First-principles data

We ran PBEsol+DMFT on a (001)-oriented orthorhombic perovskite calcium ruthenium trioxide surface (5.3 Å film) and found that its highest long-lived on-site d-electron moment in the paramagnetic (PM) phase is 1.491 μ_B and its maximum instantaneous local moment of a d shell is 2.034 μ_B. When a neutral Al-on-P antisite (next to 4 Al) in GaAl5N4P2 in P3m1 (36-atom cell, from the pure elements) is calculated with AM05 (remark: doubtful: it includes the strain energy of another functional's geometry), the defect formation enthalpy ΔH_f is 2.1 eV. When Sn on the Pb site (Sn_Pb) in PbBiO₂F in No. 11 (1 in 6) is calculated with HSE06, the calculated max. energy gap near E_F is 2.844 eV and the calculated energy gap between occupied and unoccupied states is 2.844 eV. We ran r2SCAN+rVV10 on a (001)-oriented Nb₂Ni₇ surface in No. 12 (5.9 Å film) (remark: doubtful) and found that its electronic DOS in a window of about ±0.2 eV centered on the Fermi energy is 1.040 states/eV per atom. We ran r2SCAN+D3(BJ)-ATM on a neutral In monovacancy (V_In) in AuAg₅In₂ in No. 55 (32-atom cell, from the pure elements) and found that its defect formation enthalpy ΔH_f is 1.0 eV. We ran HSE06 on Ta₁₄AuS₂ in No. 148 and found that its electronic DOS in a window of about ±0.4 eV centered on the Fermi energy is 0.497 states/eV per atom. When Cs2TeCl4Br2 in I4/mmm is calculated with PBEsol, the volume per atom is 33 Å3/atom. We ran PBEsol on the (100) surface of SrNiGa3 in I4mm (10.7 Å film) and found that its specific surface energy is 1.0 J/m^2. When a (112̄0)-oriented cadmium cyanamide surface in No. 166 (15.9 Å film) is calculated with HSE06, the electron affinity (EA) is 2.2 eV. When a (110)-oriented YScInAl surface in No. 216 (5.0 Å film) is calculated with PBEsol, the electronic DOS in a window of about ±0.2 eV centered on the Fermi energy is 0.949 states/eV per atom. When a neutral Zn-on-Mg antisite in MgCd2ZnS4 in I-4 (32-atom cell, from the pure elements) is calculated with vdW-DF-cx (remark: doubtful: it includes the strain energy of another functional's geometry), the defect formation enthalpy ΔH_f is 1.4 eV. When Si substituting for N (next to 3 Ga and 3 In) in ScInGaN3 in P-3m1 (1 in 24) is calculated with r2SCAN, the unit-cell edge length a is 3.203 angstrom, the cell parameter along the c axis is 15.55 angstrom, the ⟨d⟩ from the doped site to its 6 NNs is 2.429 angstrom and the ΔV/V (per-atom volumes) is 3.511 %. When Ta₆Nb in No. 148 is calculated with PBEsol, the electronic DOS in a window of about ±0.4 eV centered on the Fermi energy is 1.346 states/eV per atom. When the (100) surface of AgInS2 in Pmn21 (6.2 Å film) is calculated with BEEF-vdW (remark: doubtful: it includes the strain energy of another functional's geometry), the specific surface energy is 0.3 J/m^2. When the (11-20) surface of LaIrAl2 in R3m (6.5 Å film) is calculated with HISS+SOC (remark: doubtful: it includes the strain energy of another functional's geometry), the specific surface energy is 1.4 J/m^2. When Mg4YAg in Pmma is calculated with optPBE-vdW, the electronic DOS in a window of about ±0.4 eV centered on the Fermi energy is 0.513 states/eV per atom. We ran r2SCAN on the (10-11) surface of YFe6Si6 in P6/mmm (11.1 Å film) and found that its work function is 4.7 eV. When Mg2ZrFeRh4 in P4/mmm is calculated with LDA, the electronic DOS in a window of about ±0.4 eV centered on the Fermi energy is 0.420 states/eV per atom, the degree of spin polarisation around E_F is -13.54 % and the highest spin moment of any atom is 3.143 μ_B. When a (100)-oriented MgInAl surface in No. 129 (6.2 Å film) is calculated with HSE12s (remark: doubtful), the electronic DOS in a window of about ±0.2 eV centered on the Fermi energy is 0.348 states/eV per atom. When a (101̄0)-oriented Hf₂TiAl₃ surface in No. 194 (13.9 Å film) is calculated with r2SCAN+SOC, the work function is 4.0 eV. We ran rVV10 on a sheet of indium(III) telluride in No. 1 (1 layer) and found that its calculated bandgap energy is 0.7 eV. Measurements on bulk In2Te3 (F-43m) find a band gap of 1.0 eV (298 K). We ran r2SCAN+D3(BJ) on a sheet of RhSbS3 in P21/m (3 layers) and found that its valence band maximum below the vacuum level is 5.0 eV. When Al substituting for Zn (next to 4 Hf, 4 Y and 3 Zn) in Y2Hf3Zn2 in R3m (1 in 8) is calculated with r2SCAN, the substitution energy E_sub is -0.1 eV. When K₂P₃ in No. 70 is calculated with GW (G0W0@r2SCAN), the calculated max. energy gap near E_F is 2.332 eV and the calculated energy gap between occupied and unoccupied states is 2.332 eV. We ran r2SCAN+D3(BJ)-ATM on Mg on the Sb site (Mg_Sb) (5-fold site) in a sheet of InSb₂S₄F (1 in 8) (remark: doubtful) and found that its valence band maximum below the vacuum level is 5.9 eV. When Ca2PdPtIn12 in I4/mmm is calculated with PET-OMat-S (machine-learned potential), the transverse acoustic velocity v_T in polycrystalline form is 1.484 km/s and the Debye temperature (elastic) is 166.8 K. We ran r2SCAN on Te on the Al site (Te_Al) in TiSi2-type RuAl₂ (1 in 32) and found that its unit-cell edge length a is 4.724 angstrom, its cell parameter along the b axis is 8.027 angstrom, its cell parameter along the c axis is 8.841 angstrom, its ⟨d⟩ from the doped site to its 10 NNs is 2.741 angstrom and its ΔV/V (per-atom volumes) is 1.629 %. When InGa₃Al₂N₆ in No. 156 is calculated with r2SCAN, the calculated max. energy gap near E_F is 1.355 eV and the calculated energy gap between occupied and unoccupied states is 1.355 eV. We ran SOGGA on the (100) surface of MnFe2Ni3 in C2/m (3.7 Å film) and found that its net magnetization is 1.9 Bohr magnetons per atom. When Bi on the Sb site (Bi_Sb) in CsNaSb in No. 139 (1 in 10) is calculated with HSE06 (remark: doubtful), the calculated max. energy gap near E_F is 0.403 eV and the calculated energy gap between occupied and unoccupied states is 0.403 eV. When NbSn₂Te₃SSe₂ in No. 8 is calculated with rev-vdW-DF2 (remark: doubtful: it includes the strain energy of another functional's geometry), the E_f is -0.3 eV atom⁻¹. We ran PBEsol on Cd₃HgZnS₅ in No. 160 and found that its C13 is 45.88 GPa, its C33 is 107.2 GPa, its C44 is 16.42 GPa, its Poisson's ratio (Voigt–Reuss–Hill average) is 0.365, its isotropic aggregate V_P is 4.062 km/s and its transverse acoustic velocity v_T in polycrystalline form is 1.875 km/s.